{"formula": "Sr2RhAg", "sg": "Amm2", "xc": "r2SCAN meta-GGA", "mean Bader charge on strontium atoms [e]": 1.27, "mean Bader charge on rhodium atoms [e]": -1.51, "mean Bader charge on silver atoms [e]": -1.03}
{"formula": "NaClO4·2H2O", "sg": "P-1", "xc": "r2SCAN+rVV10", "mean Bader charge on sodium atoms [e]": 0.90, "mean Bader charge on hydrogen atoms [e]": 0.62, "mean Bader charge on chlorine atoms [e]": 3.33, "mean Bader charge on oxygen atoms [e]": -1.12}
{"formula": "Sc3Rh2Ge3", "sg": "Cmcm", "xc": "r2SCAN meta-GGA", "mean Bader charge on scandium atoms [e]": 1.58, "mean Bader charge on rhodium atoms [e]": -1.14, "mean Bader charge on germanium atoms [e]": -0.82}
{"formula": "AgNb2Se2S4", "sg": "C2/m", "xc": "r2SCAN+rVV10", "mean Bader charge on silver atoms [e]": 0.37, "mean Bader charge on niobium atoms [e]": 1.85, "mean Bader charge on selenium atoms [e]": -0.52, "mean Bader charge on sulfur atoms [e]": -0.76}
{"formula": "CsRbCuF4", "sg": "Cmcm", "xc": "r2SCAN+U", "mean Bader charge on cesium atoms [e]": 0.91, "mean Bader charge on rubidium atoms [e]": 0.90, "mean Bader charge on copper atoms [e]": 1.42, "mean Bader charge on fluorine atoms [e]": -0.81}
{"formula": "Sc2MnRh9", "sg": "P4/mmm", "xc": "r2SCAN meta-GGA", "mean Bader charge on scandium atoms [e]": 1.61, "mean Bader charge on manganese atoms [e]": 0.94, "mean Bader charge on rhodium atoms [e]": -0.46}
{"formula": "U6Fe16Si7", "sg": "Fm-3m", "xc": "r2SCAN meta-GGA", "mean Bader charge on uranium atoms [e]": 1.01, "mean Bader charge on iron atoms [e]": -0.11, "mean Bader charge on silicon atoms [e]": -0.60}
{"formula": "Ba3(CN2)2", "sg": "Immm", "xc": "r2SCAN meta-GGA", "mean Bader charge on barium atoms [e]": 1.21, "mean Bader charge on carbon atoms [e]": 1.40, "mean Bader charge on nitrogen atoms [e]": -1.61}
{"formula": "BaTh(PO4)2", "sg": "C2", "xc": "r2SCAN meta-GGA", "mean Bader charge on barium atoms [e]": 1.71, "mean Bader charge on thorium atoms [e]": 2.93, "mean Bader charge on phosphorus atoms [e]": 3.86, "mean Bader charge on oxygen atoms [e]": -1.55}
{"formula": "PaCuP2", "sg": "I4/mmm", "xc": "r2SCAN meta-GGA", "mean Bader charge on protactinium atoms [e]": 1.81, "mean Bader charge on copper atoms [e]": 0.14, "mean Bader charge on phosphorus atoms [e]": -0.98}
{"formula": "Hf2ZrCo3", "sg": "Cmmm", "xc": "r2SCAN meta-GGA", "mean Bader charge on hafnium atoms [e]": 1.36, "mean Bader charge on zirconium atoms [e]": 1.38, "mean Bader charge on cobalt atoms [e]": -1.37}
{"formula": "Co5Zn2GeB2", "sg": "P4/mbm", "xc": "r2SCAN meta-GGA", "mean Bader charge on cobalt atoms [e]": -0.09, "mean Bader charge on zinc atoms [e]": 0.55, "mean Bader charge on germanium atoms [e]": -0.01, "mean Bader charge on boron atoms [e]": -0.32}
{"formula": "InZr5S8", "sg": "Cm", "xc": "r2SCAN meta-GGA", "mean Bader charge on indium atoms [e]": 0.72, "mean Bader charge on zirconium atoms [e]": 1.91, "mean Bader charge on sulfur atoms [e]": -1.28}
{"formula": "Ba4Sr5Au2", "sg": "P2/m", "xc": "r2SCAN+rVV10", "mean Bader charge on barium atoms [e]": 0.80, "mean Bader charge on strontium atoms [e]": 0.16, "mean Bader charge on gold atoms [e]": -1.99}
{"formula": "Cs2CeGe2O6", "sg": "R-3m", "xc": "r2SCAN+U", "mean Bader charge on cesium atoms [e]": 0.85, "mean Bader charge on cerium atoms [e]": 2.48, "mean Bader charge on germanium atoms [e]": 1.80, "mean Bader charge on oxygen atoms [e]": -1.30}
{"formula": "Pd2GaTe3", "sg": "P-3m1", "xc": "r2SCAN+rVV10", "mean Bader charge on palladium atoms [e]": -0.29, "mean Bader charge on gallium atoms [e]": 0.48, "mean Bader charge on tellurium atoms [e]": 0.03}
{"formula": "Nb2Co5GaB2", "sg": "P4/mbm", "xc": "r2SCAN meta-GGA", "mean Bader charge on niobium atoms [e]": 1.23, "mean Bader charge on cobalt atoms [e]": -0.29, "mean Bader charge on gallium atoms [e]": 0.15, "mean Bader charge on boron atoms [e]": -0.58}
{"formula": "CrSnTaO6", "sg": "P-31c", "xc": "r2SCAN+U", "mean Bader charge on chromium atoms [e]": 1.97, "mean Bader charge on tin atoms [e]": 2.55, "mean Bader charge on tantalum atoms [e]": 3.01, "mean Bader charge on oxygen atoms [e]": -1.25}
{"formula": "Y3MgRhPt2Zn2", "sg": "Amm2", "xc": "r2SCAN meta-GGA", "mean Bader charge on yttrium atoms [e]": 1.71, "mean Bader charge on magnesium atoms [e]": 1.45, "mean Bader charge on rhodium atoms [e]": -1.86, "mean Bader charge on platinum atoms [e]": -2.18, "mean Bader charge on zinc atoms [e]": -0.18}
{"formula": "Au2InGaTe4", "sg": "I-4", "xc": "r2SCAN+rVV10", "mean Bader charge on gold atoms [e]": -0.25, "mean Bader charge on indium atoms [e]": 0.80, "mean Bader charge on gallium atoms [e]": 0.67, "mean Bader charge on tellurium atoms [e]": -0.24}
{"formula": "Tm5(BO3)2F9", "sg": "C2/c", "xc": "r2SCAN meta-GGA", "mean Bader charge on thulium atoms [e]": 2.35, "mean Bader charge on boron atoms [e]": 2.43, "mean Bader charge on oxygen atoms [e]": -1.55, "mean Bader charge on fluorine atoms [e]": -0.81}
{"formula": "Ba3Au3Sn8", "sg": "C2/m", "xc": "r2SCAN meta-GGA", "mean Bader charge on barium atoms [e]": 1.27, "mean Bader charge on gold atoms [e]": -0.96, "mean Bader charge on tin atoms [e]": -0.12}
{"formula": "Cs4AgAuAs2", "sg": "C2/m", "xc": "r2SCAN+rVV10", "mean Bader charge on cesium atoms [e]": 0.70, "mean Bader charge on silver atoms [e]": -0.19, "mean Bader charge on gold atoms [e]": -0.57, "mean Bader charge on arsenic atoms [e]": -1.02}
{"formula": "Cs3Ag2CdBr9", "sg": "P-3m1", "xc": "r2SCAN+rVV10", "mean Bader charge on cesium atoms [e]": 0.86, "mean Bader charge on silver atoms [e]": 0.66, "mean Bader charge on cadmium atoms [e]": 1.06, "mean Bader charge on bromine atoms [e]": -0.55}
{"formula": "Sc3Hf5As8", "sg": "R-3m", "xc": "r2SCAN meta-GGA", "mean Bader charge on scandium atoms [e]": 1.62, "mean Bader charge on hafnium atoms [e]": 1.77, "mean Bader charge on arsenic atoms [e]": -1.71}
{"formula": "C12H10Br2N2", "sg": "P21/c", "xc": "r2SCAN+rVV10", "mean Bader charge on carbon atoms [e]": 0.17, "mean Bader charge on hydrogen atoms [e]": 0.09, "mean Bader charge on nitrogen atoms [e]": -1.29, "mean Bader charge on bromine atoms [e]": -0.18}
{"formula": "cadmium iodide", "sg": "R-3m", "xc": "r2SCAN+rVV10", "mean Bader charge on cadmium atoms [e]": 0.90, "mean Bader charge on iodine atoms [e]": -0.45}
{"formula": "La3PdAu2Hg2In", "sg": "Amm2", "xc": "r2SCAN meta-GGA", "mean Bader charge on lanthanum atoms [e]": 1.54, "mean Bader charge on palladium atoms [e]": -0.75, "mean Bader charge on gold atoms [e]": -1.34, "mean Bader charge on mercury atoms [e]": -0.61, "mean Bader charge on indium atoms [e]": 0.01}
{"formula": "Ga2Al2GeO8", "sg": "C2/m", "xc": "r2SCAN meta-GGA", "mean Bader charge on gallium atoms [e]": 2.03, "mean Bader charge on aluminum atoms [e]": 2.57, "mean Bader charge on germanium atoms [e]": 2.57, "mean Bader charge on oxygen atoms [e]": -1.47}
{"formula": "Sc6As5Te", "sg": "C2/m", "xc": "r2SCAN meta-GGA", "mean Bader charge on scandium atoms [e]": 1.66, "mean Bader charge on arsenic atoms [e]": -1.74, "mean Bader charge on tellurium atoms [e]": -1.29}
{"formula": "MgZr4Au5", "sg": "P4/mmm", "xc": "r2SCAN meta-GGA", "mean Bader charge on magnesium atoms [e]": 1.60, "mean Bader charge on zirconium atoms [e]": 1.49, "mean Bader charge on gold atoms [e]": -1.51}
{"formula": "KCr5S8", "sg": "C2/m", "xc": "r2SCAN meta-GGA", "mean Bader charge on potassium atoms [e]": 0.86, "mean Bader charge on chromium atoms [e]": 1.40, "mean Bader charge on sulfur atoms [e]": -0.98}